{"formula": "amorphous In-Zn oxide (In:Zn = 5:1)", "case": "O atom (bonded to 3 In and 1 Zn; 3.31 Å from the defect) at an O vacancy (charge +2; the missing O was bonded to 4 In; nearest metals In at 2.3 Å, In at 2.7 Å, In at 2.7 Å, In at 2.9 Å and In at 3.5 Å)", "xc": "r²SCAN", "remark": "not checked against measurements; a learned potential made the glass; includes a lasting rearrangement of the glass; without the cell's charged background, about 0.2 eV higher per unit of positive charge; with the core hole its sign may differ", "initial-state O 1s binding-energy shift (relative to its element's mean in the defect-free film) [eV]": 0.20, "initial-state O 1s binding-energy shift (relative to the same atom without the defect) [eV]": 0.05}
{"formula": "Cu diffusion within the Σ5 symmetric tilt grain boundary with (210) boundary plane and [001] tilt axis in fcc Ir", "xc": "PBEsol", "remark": "the same calculation in r2SCAN missed its lab check", "activation energy including any defect formation (along [001]) [eV]": 2.21, "activation energy including any defect formation (along [1-20]) [eV]": 2.92, "activation energy in the easiest direction minus the bulk's [eV]": -2.16, "activation energy in the easiest direction minus the bulk's, plus the segregation energy [eV]": -2.36}
{"formula": "α-cristobalite SiO2(101) with 4.9 Q³ silanols/nm²", "case": "N atom (in C7H17HfN2O2; bonded to 2 C and Hf; one of 2 alike) of the adsorbed product of the step O-Hf(NEtMe)3* + HCOOH → O-Hf(NEtMe)2(O2CH)* + HNEtMe (earlier: Hf(NEtMe)4 binds at O-H and loses NEtMe as HNEtMe), adsorption density 0.61 nm⁻²", "xc": "HSE06 ΔSCF on r2SCAN+rVV10 geometries", "remark": "not checked against measurements; the product may have lower forms", "core-level N 1s binding-energy shift (relative to N bonded to 2 C and Hf in gaseous Hf(NEtMe)4) [eV]": 0.52}
{"formula": "amorphous Nb2O5 network", "case": "reaction Nb-O + NH3 → Nb-NH2 + H-O of one molecule with one Nb-O bond, transition state for attack on a representative 2 Å Nb–O bond, attacked Nb coordinated by 6 O, leaving O by 2 Nb at 148° to that bond", "xc": "r2SCAN+rVV10", "remark": "a learned potential made the glass; other bonds change too; the attacked bond doesn't fully break", "Bader charge of the attacked Nb [e]": 2.81, "Bader charge of the leaving O [e]": -1.16, "Bader charge of the molecule's N [e]": -1.40, "Bader charge of the transferred H [e]": 0.55}
{"formula": "the reaction H2* → 2 H* on Rh(211) precovered with 2.2 (MeCp) per nm²", "case": "1.78 nm² cell", "xc": "rev-vdW-DF2", "remark": "this method missed its lab check on clean surfaces' barriers; no saddle, as the path falls straight to the products", "energy of the proposed path's top above the separately adsorbed products [eV]": 0.64}
{"formula": "regular interfacial Si-N bond at polar 4H-SiC faces covered by nitrided SiO2", "case": "0.3 Å into the amorphous SiO2 from interface 1, the Si face, (0001), of 4H-SiC against nitrided SiO2, total charge 0, reaction: among the atoms of Si-N + HCl, a step that breaks Si-C and Cl-H and forms Si-Cl, Si-C and N-H", "xc": "HISS + transition-state theory with a kT/h prefactor", "remark": "one path at one site in one model; a more direct path may be much lower; more than one step, with one saddle converged; the reactants have a lower arrangement; not checked against measurements", "log10 of the zero-point-corrected forward rate per second (at 125 °C)": 8.6, "log10 of the zero-point-corrected forward rate per second (at 400 °C)": 10.6}
{"formula": "clean (100) surface of copper", "case": "band of the antisymmetric deformation of CH3 bonded to N (3 modes per cell) at the reacting site after the step SiMe3(NMe2) → SiMe3* + NMe2*, in-plane cell area of 1.0 nm²", "xc": "rev-vdW-DF2", "remark": "such values missed their lab check in r2SCAN+rVV10; the product may have lower forms", "harmonic wavenumber (intensity-weighted mean) [cm-1]": 1436}
{"formula": "a bilayer of MoSSe (S-Mo-Se from the bottom) on MoSSe (Se-Mo-S from the bottom) sliding from AbA BcB to AbA CaC stacking", "case": "at -2% biaxial strain, sites lettered from the bottom, anions in capitals", "xc": "rev-vdW-DF2", "remark": "not checked against measurements; sensitive to the choice of valence shells", "interlayer binding energy [meV/Å²]": 22.95, "sliding barrier [meV per unit cell]": 16.45, "sliding barrier per area [meV/Å²]": 1.898, "peak interlayer shear stress [MPa]": 527}